Formula; Case; Theory; Remark; Ti seg. energy vs. mid-film position (favorable when negative) [eV per Ti]
t-HfO2 (101) slab in vacuum (P42/nmc, 6 cation layers); indexed on a 3.6 × 3.6 × 5.2 Å cell, with 2 H2O taken up on each face, doped with 1 Ti for Hf per 45 Å² cell, dopants in the outermost cation layer at the face with the lower vacuum level before doping; LDA on r²SCAN+rVV10 geometries; "the same calculation in r2SCAN+rVV10 missed its lab check; includes the doped film's leaving its phase"; -0.200
t-Hf0.5Zr0.5O2 (101) slab in vacuum (P42/nmc, 6 cation layers); indexed on a 3.6 × 3.6 × 5.2 Å cell, Hf and Zr in alternate planes, with 2 H2O taken up on each face, doped with 1 Ti for Hf per 45 Å² cell, dopants in the second cation layer at the face with the higher vacuum level before doping; r²SCAN+rVV10; "this method missed its lab check; the doped film is only metastable with the dopants in the middle"; -0.169